We ran HSE06 on the Mo2NbV (110) surface (Fm-3m) (thickness t = 8.8 Å) (remark: doubtful: it includes the strain energy of another functional's geometry) and found that its surface energy σ is 2.88 J m⁻².
When the HfIr2Sc2 (11-20) surface (P-3m1) (thickness t = 8.9 Å) is calculated with optB88-vdW (remark: doubtful: it includes the strain energy of another functional's geometry), the surface energy σ is 1.83 J m⁻².
We ran optPBE-vdW on the Ag7Pd5 (100) surface (C2/m) (thickness t = 6.4 Å) (remark: doubtful: it includes the strain energy of another functional's geometry) and found that its surface energy σ is 1.22 J m⁻².
When the Heusler MgNi2Sb (110) surface (thickness t = 8.6 Å) is calculated with r2SCAN+rVV10, the surface energy σ is 1.02 J m⁻².